Calculated properties

| Compound | System | Theory | Height of its centre of mass above the sheet's mid-plane [Å] | Lateral distance of its centre of mass from the defect's centre [Å] | Acute angle between the molecule's axis and the sheet's normal [degrees] | Bader charge of the molecule [e] | Shortest distance from the molecule's C to the sheet's H [Å] | Shortest distance from the molecule's O to the sheet's H [Å] |
|---|---|---|---|---|---|---|---|---|
| one CO2 molecule on suspended single-layer hexagonal BN containing an 16-atom vacancy of four rings fused as in pyrene, with 10 edge atoms each passivated by a single H | the relaxed defect's two sides differ, and one is called the upper, in its physisorption well on the upper side | r2SCAN+rVV10 | 1.05 | 0.13 | 46 | -0.01 | 2.97 | 2.93 |